Calculated properties

According to LAK with a full core hole on r2SCAN geometries, an O atom (neighbours Ga at 2.03 Å (which has 5 O), In at 2.04 Å (4 O), In at 2.22 Å (6 O); 2.34 Å from the defect) at an O vacancy (charge +2; the missing O was bonded to 2 In and 1 Ga; nearest metals In at 2.3 Å, In at 2.5 Å, Ga at 3.0 Å, In at 3.2 Å and Ga at 3.4 Å) in amorphous InGaZnO4 (broadened by 1 eV, energy scale aligned to the experimental peak of ZnO) (remark: such values missed their lab check; a learned potential made the glass) has an E_peak (O K-edge XAS, peak 5 of 5) of 542.7 eV.
At the r2SCAN with half a core hole level, an O atom (neighbours Ga at 1.88 Å (which has 4 O), In at 2.05 Å (5 O), In at 2.06 Å (5 O); 2.43 Å from the defect) at an O vacancy (charge 0; the missing O was bonded to 3 In and 1 Zn; nearest metals Zn at 1.8 Å, In at 2.1 Å, In at 2.6 Å, In at 2.7 Å and Ga at 3.1 Å) in amorphous In-Ga-Zn oxide (In:Ga:Zn = 4:2:3) (1 eV broadening, energy scale calibrated to ZnO's measured peak) (remark: such values missed their lab check; a learned potential made the glass) shows an E_peak (O K-edge XAS, peak 5 of 5) of 542.9 eV.
At the r2SCAN with half a core hole level, an O atom (neighbours In at 2.13 Å (which has 5 O), In at 2.24 Å (5 O), In at 2.29 Å (5 O), In at 2.52 Å (6 O); 2.71 Å from the defect) at an O vacancy (charge +2; the missing O was bonded to 3 In; nearest metals In at 2.2 Å, In at 2.4 Å, In at 2.6 Å, In at 3.2 Å and In at 3.6 Å) in amorphous In2O3 (1 eV broadening, energy scale calibrated to ZnO's measured peak) (remark: such values missed their lab check; a learned potential made the glass) shows an E_peak (O K-edge XAS, peak 5 of 5) of 547.2 eV.